Simulation summary

| Formula | Space group | System | Functional | Remark | γ_surf [J/m²] |
|---|---|---|---|---|---|
| Al2AsSb | R3m | (11-20) surface, 4.2 Å film | SevenNet-0 (machine-learned potential) | - | 0.38 |
| ordered In0.5Ga0.5As (100) surface | Pmn2_1, orthorhombic | film thickness 8.3 Å | r2SCAN meta-GGA | - | 0.51 |
| FeAsS | P21/c | (010) surface, 8.4 Å film | DFT (PBE) | doubtful: it includes the strain energy of another functional's geometry | 1.16 |
| ScInAl2N4 (11-20) surface | R-3m, rhombohedral | film thickness 4.6 Å | LAK | doubtful: it includes the strain energy of another functional's geometry | 2.55 |
| ordered Hf0.5Zr0.5N (11-20) surface | P-6m2, hexagonal | film thickness 7.9 Å | DFT (PBEsol) | - | 2.83 |
| Cu3Sn (0001) surface | P6_3/mmc, hexagonal | film thickness 8.4 Å | PET-MAD-S 1.6 (machine-learned potential) | - | 1.08 |
| ZrCuSiAs (100) surface | P4/nmm, tetragonal | film thickness 7.3 Å | DFT (PBE) | doubtful: it includes the strain energy of another functional's geometry | 1.57 |
| MgCdSe2 | I-42d | (110) surface, 12.7 Å film | DFT (PBEsol) | - | 0.42 |